{"compound": "LiNdS2(0001) slab", "space_group": "R-3m, #166", "method": "r2SCAN+rVV10", "specific surface energy [J m⁻²]": 0.44}